Q: What does r2SCAN meta-GGA give for HfLi2MgN4Zr (space group R3m)?
A: The density is 6.34 g/cm^3, the energy above the convex hull of competing phases is 13 meV/atom and the atomization energy per atom is 5.47 eV atom⁻¹.

Q: What does r2SCAN meta-GGA give for C26Sc6Zr21 (space group Fm-3m)?
A: The density is 5.90 g/cm^3, the energy above the convex hull of competing phases is 21 meV/atom, the atomization energy per atom is 7.35 eV atom⁻¹ and the electronic density of states at the Fermi level N(EF) is 0.20 per eV per atom.

Q: What does r2SCAN meta-GGA give for CoNi9 (space group Cmcm)?
A: The density is 9.18 g/cm^3, the energy above the convex hull of competing phases is 40 meV/atom, the atomization energy per atom is 4.63 eV atom⁻¹ and the electronic density of states at the Fermi level N(EF) is 1.09 per eV per atom.

Q: What does r2SCAN meta-GGA give for Re3MnIr4 (space group Pmma)?
A: The density is 20.26 g/cm^3, the energy above the convex hull of competing phases is 16 meV/atom, the atomization energy per atom is 7.13 eV atom⁻¹ and the electronic density of states at the Fermi level N(EF) is 0.47 per eV per atom.

Task: estimate the r2SCAN+rVV10 result for Ca7K2 (space group P-3m1).
Answer: density 1.41 g/cm^3, energy above the convex hull of competing phases 45 meV/atom, atomization energy per atom 1.88 eV atom⁻¹ and electronic density of states at the Fermi level N(EF) 1.10 per eV per atom

Q: What does r2SCAN+rVV10 give for C3Mg2 (space group Pnnm)?
A: The density is 2.26 g/cm^3, the energy above the convex hull of competing phases is 61 meV/atom and the atomization energy per atom is 5.29 eV atom⁻¹.
When it is measured, the density is 2.204 g/cm³ (X-ray).

Q: What does r2SCAN+rVV10 give for CsN2O2Sc3 (space group P21/m)?
A: The density is 4.28 g/cm^3, the energy above the convex hull of competing phases is 32 meV/atom and the atomization energy per atom is 6.17 eV atom⁻¹.

Task: estimate the r2SCAN meta-GGA result for As2Ca3In2Mg3SbSi3Tl (space group P31m).
Answer: density 4.38 g/cm^3, energy above the convex hull of competing phases 119 meV/atom and atomization energy per atom 3.27 eV atom⁻¹